First-principles data

With r2SCAN with core polarisation, we obtain for a complex of NV⁻ and a cap-position Ge impurity in diamond at a ¹³C concentration of 3.55% an isotropic hyperfine coupling of ¹³C at C1 of 161 MHz.